r²SCAN+rVV10 gives a gain peak (mostly the bend of OH bonded to Si) in the infrared difference spectrum (after less before, reacting groups only, field normal to the surface, 20 cm-1 line width) of the step O-H* + Hf(NEt2)4 → O-Hf(NEt2)3* + HNEt2 on α-cristobalite SiO2(101) with a single-silanol density of 4.9 nm⁻² (simulation cell of 1.6 nm²) (remark: not checked against measurements; the product may have lower forms) an IR intensity gained per cell (single-line equivalent at equal height) of 17 km/mol.
transition-state theory on r²SCAN+rVV10 gives an isolated Al adatom at the B-type step (triangular microfacet) on Zn(0001) (remark: this method missed its lab check on barriers; the adatom is metastable, as it's lower once it enters or rearranges the surface; the prefactor is assumed, and may be tenfold off; only a scale, as the barrier is under 3 kT) an exchange rate per path for step descent at 25 °C of 3.9e+12 s⁻¹, an exchange rate per path for step descent at 100 °C of 3.9e+12 s⁻¹, an exchange rate per path for step descent at 250 °C of 3.9e+12 s⁻¹ and an exchange rate per path for step descent at 400 °C of 3.9e+12 s⁻¹.
ωB97M-V//r²SCAN+rVV10 predicts that SiH2(NHtBu)2 adsorbed on bare Cu2O(111) (molecular adsorption, coverage 0.81 nm⁻²) (remark: not checked against measurements; at best metastable, as a reacted form is lower in r2SCAN+rVV10) has an adsorbate binding energy Eb (more negative = stronger binding) of -2.15 eV.
HSE06 predicts that OH on Te's site in free-standing monolayer GaTe has a most positive stable charge state of 1 e and a minimum stable charge state of -1 e.
transition-state theory on HSE06-D3(BJ)//r²SCAN+rVV10 gives the reaction S-H* + ZnEt2 → S-ZnEt* + C2H6 (first ligand exchange) on zinc-blende ZnS(110) covered with one H2S per outermost Zn, of which one third are split into SH and H (surface supercell of 1.22 nm²) (remark: r2SCAN+rVV10 missed its lab check on barriers; the reference surface relaxed to a lower form) a log₁₀ of the first-order rate constant for reaction from the adsorbed state, in s⁻¹, at 100 °C of 9.0, a log₁₀ of the first-order rate constant for reaction from the adsorbed state, in s⁻¹, at 200 °C of 9.7, a log₁₀ of the first-order rate constant for reaction from the adsorbed state, in s⁻¹, at 300 °C of 10.1 and a log₁₀ of the first-order rate constant for reaction from the adsorbed state, in s⁻¹, at 400 °C of 10.4.
HSE06 predicts that the La-Ta pair (La_Hf–Ta_Hf) in ferroelectric orthorhombic HfO2 (charge +1, spin 1/2, about C1 symmetry, nucleus: Hf with 7 O at 2.00 to 2.32 Å, 2.08 Å from the atom with the most spin) (remark: a lower, rearranged state exists; the electron may be partly the host's own) has an integrated spin magnetization in the atom's Voronoi volume of -0.011 electrons, a s-orbital spin population in the atom's PAW sphere of -0.001 electrons, a site-projected net spin of p character (PAW sphere) of -0.001 electrons and a Nd↑ − Nd↓ in the atom's PAW sphere of -0.011 electrons.
PBEsol on rescaled r²SCAN geometries predicts that one additional O atom incorporated in an amorphous Hf41Si11N48 matrix (cell average, θ = 1/2 at the most stable site, in equilibrium with ideal-gas triplet O2) (remark: not checked against measurements; a most stable site has a host atom moved to another place, and a lower one may have been missed; a learned potential made the glass) has a lg(p_gas/bar) at 25 °C of -159.2, a lg(p_gas/bar) at 100 °C of -125.3 and a lg(p_gas/bar) at 400 °C of -65.4.
PBEsol + Landauer transport gives cobalt incorporated on the aluminum sublattice at the Σ5 (210) symmetric tilt grain boundary about [001] in CsCl-type NiAl (GB solute coverage = 2.73 atoms nm⁻²) (remark: the same calculation in r2SCAN missed its lab check on pure metals' clean boundaries; what a magnetic solute adds depends strongly on the functional; the functionals differ on the solute's moment; may not be converged) a ΔγGB (specific resistance change from the clean GB) of 0.255 fΩ m², an areal resistance of 1.04 fΩ m², a mean electron reflectivity of 51.5 % and a Landauer conductance per unit area of 0.4961 ×10¹⁵ S/m².
r²SCAN+rVV10 predicts that one He atom in Sc2O3 with an amorphous structure (min.-energy site, 1 cell, d(center–nearest atom) = 2.48 Å in pristine glass, min. contact d(He···Sc) = 2.49 Å) (remark: not checked against measurements; a learned potential made the glass) has an energy of solution from the gas phase (negative if energetically favourable) of 0.23 eV and a ZPE term in the dissolution energy of 0.05 eV.
r²SCAN+rVV10 on rescaled rev-vdW-DF2 geometries gives outward diffusion of O at the Co/Si-terminated CoSi2(110) surface (the most weakly bound atom of an adsorbed layer of 9.9 O atoms/nm² (8 per cell), with the others left on the surface, from its most stable site up to 2.15 Å deep to that on the surface) (remark: not checked against measurements; metastable, as a structure with a displaced host atom lies lower; a lower minimum on the inner side makes the barrier from there higher; the saddle leads to a state with a displaced host atom; not the effective barrier, as the route passes a lower minimum that would trap the atom) an ETS − EIS without zero-point energy of 1.00 eV.
r²SCAN on HSE06 geometries predicts that the Si-Si pair (Si_Hf–Si_Hf) in hafnon (HfSiO4) (charge +3, spin 3/2, about C1 symmetry, nucleus: O with 1 Si at 1.64 Å and 2 Hf at 2.15 to 2.22 Å, 4.43 Å from the atom with the most spin) has a CQ(¹⁷O) of -2.24 MHz and an integrated spin magnetization in the atom's Voronoi volume of 0.073 electrons.
r²SCAN-D4//ωB97X-D3(BJ) gives the gas-phase dissociative ionization e⁻ + NiMe2(cod) → NiMe(cod) + CH3⁺ + 2 e⁻ (cod: 1,5-cyclooctadiene) (remark: not checked against measurements) a thermochemical threshold at 0 K of 12.16 eV.
PBE0-D3(BJ)/SMD//B3LYP-D4 with no outer waters predicts that the aqueous conversion of [Ca(C3H3O4)(H2O)6]⁺ (dodecahedral, singlet, ligand bound by 2 carboxyl O, protonated at carboxyl O) to [Ca(C3H3O4)(H2O)7]⁺ (dodecahedral, singlet, ligand bound by 1 carboxyl O, protonated at carboxyl O) (balanced by liquid water; ligand, in any protonation state: malonate) (remark: not checked against measurements) has a change in standard Gibbs free energy at 25 °C of 30.0 kJ/mol.
DD-PBE0 on HSE06 geometries gives Y on Zr's site next to interstitial H in HfZrO4 (Pc) (polar orthorhombic phase, Hf and Zr in alternate (001) planes, charge -1, spin 1/2, about C1 symmetry, nucleus: Hf with 7 O at 2.04 to 2.28 Å and 1 H at 2.40 Å, 3.38 Å from the atom with the most spin) (remark: hardly checked against measurements for such a metal; this charge is never the stable one; the isotropic part lacks core polarization) a ¹⁷⁷Hf Fermi contact hyperfine interaction of -8.80 MHz and a dipolar ¹⁷⁷Hf hyperfine coupling constant T (A∥ = a_iso + 2T) of 0.94 MHz.
r2SCAN predicts that ZrO2 (P42/nmc) (tetragonal structure, in tension along [110], other stresses relaxed) (remark: past the first instability in r2SCAN) has a strain perpendicular to both the pulling direction and [001] at 20% axial extension of -5.1 %, a strain perpendicular to both the pulling direction and [001] at 22.5% axial extension of -5.7 %, a strain perpendicular to both the pulling direction and [001] at 25% axial extension of -6.3 %, a strain perpendicular to both the pulling direction and [001] at 27.5% axial extension of -6.9 %, a strain perpendicular to both the pulling direction and [001] at 30% axial extension of -7.4 % and a strain perpendicular to both the pulling direction and [001] at 32.5% axial extension of -8.0 %.
LAK predicts that titanium on hafnium's site in a stack of monoclinic HfO2(010) sandwiched between Mo(110) electrodes (2.6 Å from the outermost atomic plane of the electrode at interface 1, coordinated by 1 Mo and 5 O, 9.4×10¹³ cm⁻²) (remark: one site in one model; not checked against measurements) has a ΔHf at the metal electrode's Fermi level, hcp Ti and hcp Hf references of 0.69 eV.
rev-vdW-DF2 predicts that Ru(acac)3* ⟶ Ru(acac)2* + acac* over Ru(10-15) at a precoverage of 4.1 CH3 nm⁻² (1.69 nm² cell, acac: acetylacetonate) has a ruthenium-oxygen distance in the activated complex (bond being broken) of 2.79 Å, a rigid-slab imaginary frequency at the first-order saddle point, given as a positive number of 97 cm-1, a net QTAIM charge on the adsorbate in the transition state of -1.67 e and a zero-point energy contribution to the forward activation barrier of -0.06 eV.
optB88-vdW//rev-vdW-DF2 gives the reaction RhCl(CO)* → RhCl* + CO* on Rh(211) precovered with 15.0 O per nm² (1.07 nm² cell) (remark: the same calculation in rev-vdW-DF2 missed its lab check on clean surfaces' barriers; the surface itself rearranges; the layer rearranges into a higher form than its reference, and a lower one may exist; the search may have missed a lower arrangement of the layer) an Ea from the adsorbed reactant of 2.22 eV.
HSE06 + one-dimensional multiphonon theory predicts that a Cu-on-Ti substitution in rutile TiO2 (P42/mnm) (total spin moment of 3 μB in the 0 charge state and 2 μB in the -1 charge state) (remark: the same atoms are lower as another defect; depends on the cell's size; the host also self-traps holes; from an extrapolated curve; other routes probably dominate; such values missed their lab check badly, and real capture can be far faster) has a hole trapping cross-section at 300 K, direct multiphonon mechanism, trap charge -1 before capture of 9e-16 cm², a hole trapping cross-section at 150 K, direct multiphonon mechanism, trap charge -1 before capture of 1.2e-16 cm², a hole trapping cross-section at 450 K, direct multiphonon mechanism, trap charge -1 before capture of 2.2e-15 cm², a Cp (300 K, direct multiphonon capture, defect charge q = -1 before capture) of 6.5e-09 cm³/s and an activation energy of the hole capture cross section near 300 K for charge state -1 of 0.07 eV.
HSE06 predicts that V_As near the interface of Al2O3 with cation-terminated In0.5Ga0.5As(001) (4.9 Å deep in In0.5Ga0.5As, measured from interface 1 (upper cation-terminated (001) face of In0.5Ga0.5As against Al2O3), 2 Ga + 2 In neighbours) (remark: one site in one model) has a net spin magnetic moment in charge state -1 of 0.00 μB and a shortest Ga–In separation across the vacancy, charge state -1 of 2.80 Å.
rev-vdW-DF2 gives a single Al adatom on uncoated TaC(100) (remark: the same calculation in r2SCAN+rVV10 missed its lab check on metal adatoms) an energy change on adsorbing an isolated atom on the surface (negative if bound) of -3.042 eV.
DD-PBE0 on HSE06 geometries predicts that the Hf-Mg pair (Hf_Si–Mg_Si) in β-Si3N4 (charge -1, spin 1/2, about Cs symmetry, nucleus: N with 1 Si at 1.69 Å, 1 Hf at 1.98 Å and 1 Mg at 2.01 Å, with the most spin) has a ¹⁴N isotropic hyperfine coupling constant of 17.8 MHz, a ¹⁴N dipolar HFCC A_dip (A∥ = A_iso + 2A_dip) of 34.8 MHz, a ¹⁴N quadrupole coupling constant e²qQ/h of 5.74 MHz and an integrated spin magnetization in the atom's Voronoi volume of 0.742 electrons.
RPBE on r²SCAN geometries predicts that an Ir-on-C substitution in tantalum aluminum carbide Ta2AlC (P63/mmc) (remark: not checked against measurements) has a dissolution energy of Ir with bulk Ir and diamond as reference states of 6.44 eV.
PBEsol predicts that the band of the O-H stretch of OH bonded to three Mo (one mode per cell) at the reacting site after the step H2O → OH* + H* (H2O dissociates at a bond to H) on Mo(110), with half a layer of O in threefold hollows (2×1) (1.1 nm² cell) (remark: the product may have lower forms) has a mean bond length ⟨r⟩ of the stretching bonds of 0.979 Å.
r²SCAN on HSE06 geometries predicts that B on Mg's site next to Na on Mg's site in MgO (Fm-3m) (charge -1, spin 1/2, about Cs symmetry, nucleus: B with 3 O at 1.52 to 1.57 Å, 2 Mg at 2.53 Å and 1 Na at 2.56 Å, part of the defect and with the most spin) has a ¹¹B quadrupolar coupling constant CQ of -1.44 MHz and an integrated spin magnetization in the atom's Voronoi volume of 0.640 electrons.
LAK on r²SCAN geometries predicts that an In atom (bonded to 5 O at 2.05 to 2.21 Å) in amorphous In-Ga-O with In:Ga = 3:1 (non-defective cell, melt-quench realization 6) (remark: such values missed their lab check, which had only other elements; a learned potential made the glass) has a ¹¹⁵In quadrupolar coupling constant C_Q of 236 MHz.
r2SCAN predicts that an O atom (bonded to 1 In and 2 Ga; 3.22 Å from the defect) at an O vacancy holding one H (charge -1; as H on metal; the missing O was bonded to 1 In, 1 Ga and 1 Zn; nearest metals Ga at 1.5 Å, In at 1.8 Å, Zn at 2.3 Å, In at 3.4 Å and Ga at 3.6 Å) in amorphous In-Ga-Zn oxide (In:Ga:Zn = 1:4:1) (remark: not checked against measurements; a learned potential made the glass; metals trap two of the electrons, and in HSE06 such forms are almost never as stable as charge +1; without the cell's charged background, about 0.2 eV higher per unit of positive charge; with the core hole its sign may differ) has an initial-state O 1s core-level binding energy shift relative to the O average in the defect-free film of -0.18 eV and an initial-state O 1s core-level binding energy shift relative to the same atom in the defect-free structure of -0.31 eV.
PBEsol on r²SCAN geometries predicts that an interstitial Co atom in amorphous SiOC with 9% C and no H (net charge 0, mean of the cells) (remark: not checked against measurements; the glass is a bond-switching model; an electronic state is unsure) has an Em for migration 10 Å away from the lowest-energy site of 2.36 eV.
rev-vdW-DF2 with HSE06 band edges predicts that Sr on As's site in monoclinic As2Se3 (P21/c) (on the 4e site with 3 Se neighbours at a mean 2.42 Å, with the pure elements as reservoirs) (remark: not checked against measurements) has a formation energy with the Fermi level at midgap of -2.90 eV and an equilibrium charge state for a mid-gap Fermi level of -1 e.
r2SCAN gives Ru_Si at the coincidence-site interface between C54 TiSi2(001) and 3C-SiC(111) terminated by Si (lowest-energy site, 1 solute per 0.59 nm², 3:7 surface-cell match, 10.7° rotation, SiC strained 1.6% and 1%, a < b < c setting) (remark: an idealized interface, with no sites tried inside the SiC) a d_min(Ru-Si) at the Ru solute of 2.39 Å, a d_min(Ru-Ti) at the Ru solute of 2.62 Å, a Bader charge of the ruthenium solute of -0.99 e, a local magnetic moment of the Ru solute from Hirshfeld analysis of 0.00 μB and a ruthenium solute atomic volume from Voronoi analysis of 13.8 Å^3.
ωB97M-V/SMD//B3LYP-D4 predicts that aqueous Ge-Si scission with HF as the etching species (Ge(SiH3)(OH)2-SiH3 cluster for SiGe) (no added explicit waters, c(etchant) = 1 mol dm⁻³, adduct-free direct pathway) (remark: this method missed its lab check) has a reactant-complex free energy at 25 °C, referenced to the free reactants of -1.3 kJ/mol, a ΔG‡ relative to separated reactants (Ge-F forming, Ge-Si breaking, H transfer, 25 °C) of 175.9 kJ/mol and a G_rel of the product complex (25 °C, reference: infinitely separated reactants) of -49.4 kJ/mol.
ωB97X-D3(BJ) gives gaseous Ru(C2H4)(CO)4⁻ (doublet, in loosely held pieces, anion of: tetracarbonyl(ethylene)ruthenium) a Ru-C distance (min.) of 1.889 Å.